Calculated properties

r2SCAN+rVV10 run on NaHAt (P-1) finished: mean Bader charge (Na) = 0.86 e, mean Bader charge (H) = -0.03 e, mean Bader charge (At) = -0.83 e
r2SCAN run on La2O2(O2) (Immm) finished: mean Bader charge (La) = 2.12 e, mean Bader charge (O) = -1.06 e
r2SCAN+rVV10 run on C12H12BrIO2 (P-1) finished: mean Bader charge (C) = 0.13 e, mean Bader charge (H) = 0.07 e, mean Bader charge (O) = -1.19 e, mean Bader charge (I) = 0.05 e, mean Bader charge (Br) = -0.08 e
r2SCAN run on La2Au3Si (Fmmm) finished: mean Bader charge (La) = 1.67 e, mean Bader charge (Au) = -1.04 e, mean Bader charge (Si) = -0.23 e
r2SCAN run on SrAuZn2In (I4mm) finished: mean Bader charge (Sr) = 1.43 e, mean Bader charge (Au) = -1.16 e, mean Bader charge (Zn) = 0.02 e, mean Bader charge (In) = -0.31 e
r2SCAN+rVV10 run on Sr3Ga2As4 (C2/c) finished: mean Bader charge (Sr) = 1.43 e, mean Bader charge (Ga) = 0.65 e, mean Bader charge (As) = -1.40 e
r2SCAN run on MgNi2IrC (P4/mmm) finished: mean Bader charge (Mg) = 1.62 e, mean Bader charge (Ni) = 0.05 e, mean Bader charge (Ir) = -0.69 e, mean Bader charge (C) = -1.04 e
r2SCAN+rVV10 run on Ca2LaScSe4 (P2/m) finished: mean Bader charge (Ca) = 1.43 e, mean Bader charge (La) = 1.60 e, mean Bader charge (Sc) = 1.63 e, mean Bader charge (Se) = -1.52 e
r2SCAN+rVV10 run on C16H17BrClNO2 (P-1) finished: mean Bader charge (C) = 0.16 e, mean Bader charge (H) = 0.09 e, mean Bader charge (O) = -1.21 e, mean Bader charge (N) = -1.27 e, mean Bader charge (Br) = -0.11 e, mean Bader charge (Cl) = -0.29 e
r2SCAN run on RhSn (P63/mmc) finished: mean Bader charge (Rh) = -0.71 e, mean Bader charge (Sn) = 0.71 e
r2SCAN run on BaCa7 (Immm) finished: mean Bader charge (Ba) = 0.52 e, mean Bader charge (Ca) = -0.07 e
r2SCAN+rVV10 run on Ba4ZnBi8 (Pmm2) finished: mean Bader charge (Ba) = 1.22 e, mean Bader charge (Zn) = 0.09 e, mean Bader charge (Bi) = -0.62 e
r2SCAN run on Ba2MoO5 (Pna21) finished: mean Bader charge (Ba) = 1.61 e, mean Bader charge (Mo) = 2.78 e, mean Bader charge (O) = -1.20 e
r2SCAN run on CrNi2Pt (I-4m2) finished: mean Bader charge (Cr) = 1.01 e, mean Bader charge (Ni) = -0.02 e, mean Bader charge (Pt) = -0.97 e
r2SCAN run on Sc4Pd3Ag (P4/mmm) finished: mean Bader charge (Sc) = 1.59 e, mean Bader charge (Pd) = -1.67 e, mean Bader charge (Ag) = -1.34 e
r2SCAN run on Ti3Sn (Pm-3m) finished: mean Bader charge (Ti) = 0.61 e, mean Bader charge (Sn) = -1.82 e
r2SCAN+rVV10 run on Sr5Sn2Sb6 (Pbam) finished: mean Bader charge (Sr) = 1.41 e, mean Bader charge (Sn) = 0.19 e, mean Bader charge (Sb) = -1.24 e
r2SCAN+U run on K2NaVOF5 (I4mm) finished: mean Bader charge (K) = 0.90 e, mean Bader charge (Na) = 0.90 e, mean Bader charge (V) = 2.28 e, mean Bader charge (O) = -1.00 e, mean Bader charge (F) = -0.79 e
r2SCAN+U run on MgCr3(SO4)6 (R3) finished: mean Bader charge (Mg) = 1.80 e, mean Bader charge (Cr) = 2.08 e, mean Bader charge (S) = 4.14 e, mean Bader charge (O) = -1.37 e
r2SCAN run on La3TiAs5 (P63/mcm) finished: mean Bader charge (La) = 1.60 e, mean Bader charge (Ti) = 1.44 e, mean Bader charge (As) = -1.25 e
r2SCAN run on Na3Mn2TiSe6 (C2/m) finished: mean Bader charge (Na) = 0.85 e, mean Bader charge (Mn) = 1.22 e, mean Bader charge (Ti) = 1.78 e, mean Bader charge (Se) = -1.13 e
r2SCAN run on Cs4KReO6 (C2/m) finished: mean Bader charge (Cs) = 0.83 e, mean Bader charge (K) = 0.85 e, mean Bader charge (Re) = 3.07 e, mean Bader charge (O) = -1.21 e
r2SCAN run on CaIrSi2 (Cmcm) finished: mean Bader charge (Ca) = 1.41 e, mean Bader charge (Ir) = -2.25 e, mean Bader charge (Si) = 0.42 e
r2SCAN run on Sr3Ni2Ir7 (R-3m) finished: mean Bader charge (Sr) = 1.35 e, mean Bader charge (Ni) = 0.14 e, mean Bader charge (Ir) = -0.62 e
r2SCAN+U run on CuTi3V2(PO4)6 (P1) finished: mean Bader charge (Cu) = 1.38 e, mean Bader charge (Ti) = 2.47 e, mean Bader charge (V) = 1.66 e, mean Bader charge (P) = 3.90 e, mean Bader charge (O) = -1.48 e
r2SCAN run on CaCu2Sn2 (C2/m) finished: mean Bader charge (Ca) = 1.42 e, mean Bader charge (Cu) = -0.44 e, mean Bader charge (Sn) = -0.27 e
r2SCAN run on Y3MnCo3 (C2/m) finished: mean Bader charge (Y) = 1.49 e, mean Bader charge (Mn) = -0.12 e, mean Bader charge (Co) = -1.45 e
r2SCAN run on Zr2RhIrBi2 (Pm) finished: mean Bader charge (Zr) = 1.65 e, mean Bader charge (Rh) = -1.32 e, mean Bader charge (Ir) = -1.67 e, mean Bader charge (Bi) = -0.15 e
r2SCAN run on TiCoNi2 (I4/mmm) finished: mean Bader charge (Ti) = 1.41 e, mean Bader charge (Co) = -0.32 e, mean Bader charge (Ni) = -0.54 e
r2SCAN run on NbPt12Zn3 (P4/mmm) finished: mean Bader charge (Nb) = 1.75 e, mean Bader charge (Pt) = -0.34 e, mean Bader charge (Zn) = 0.79 e
r2SCAN run on SrTaO3 (Pnma) finished: mean Bader charge (Sr) = 1.62 e, mean Bader charge (Ta) = 2.59 e, mean Bader charge (O) = -1.40 e
r2SCAN+U+rVV10 run on CuAu2F8 (P-1) finished: mean Bader charge (Cu) = 1.48 e, mean Bader charge (Au) = 1.59 e, mean Bader charge (F) = -0.58 e